| Formula | System | Method | Remark | BE(Ti 2p3/2) relative to the Fermi edge with single-line experimental calibration [eV] |
|---|---|---|---|---|
| bare TiSi2 (001) substrate (C54 phase) | surface Ti atom (bonded to 8 Si, and to F of the adsorbate; 0.1 Å above the adsorbate-free surface's top heavy atom) beside reacted WF6 (split into F4W (on Si and Ti), F (on Si and Ti) and F (on Ti)), coverage 0.64 per nm² | RPBE ΔSCF on r2SCAN+rVV10 geometries | its lab check passed, but had no case like this; the thin slab distorts; the surface is metastable, as it has a lower form; its calibration, in a metal, may not carry over; other products may be lower | 454.14 |